monoclinic Ge1 Nb2 O6 in C2/c, monoclinic by r2SCAN -> E_f -2.6 eV per atom
trigonal F6 Ir1 Zn1 in P3̄1c, trigonal by PBEsol -> electronic density of states near the Fermi level (within about 0.4 eV) 0.612 states/eV per atom, near-EF spin polarization -58.91 %, shear modulus (VRH average) 24.00 GPa, VRH-averaged elastic modulus E 60.75 GPa, C11 60.39 GPa, C12 23.97 GPa
Li2TiI6 in P-31m by r2SCAN-L -> harmonic mean of the directional hole effective masses 0.707 m₀
cubic Co1 Cr1 Mn2 in Fm3̄m, cubic by r2SCAN (remark: doubtful: the run may have ended in a false, metastable or unconverged electronic or spin state) -> volume per atom 13 Å³ per atom
rhombohedral Al1 Cl1 S1 in R3m, rhombohedral by PET-OMAD-S+D3(BJ) (machine-learned potential) -> volume per atom 22 Å³ per atom
FrRb2VTe4 in I-42m by DSH -> calculated energy band gap 2.5 eV
orthorhombic ordered Ga₀.₅Al₀.₅P₀.₅As₀.₅ in Pmm2, orthorhombic, -3% (001) biaxial strain by MS2 -> calculated direct gap Eg,dir 1.860 eV
trigonal Mo1 Te8 Ti1 W2 in P3m1, trigonal, under uniaxial strain of +1.6% in the [11̄00] direction by LDA -> electronic density of states near the Fermi level (within about 0.4 eV) 0.281 states/eV per atom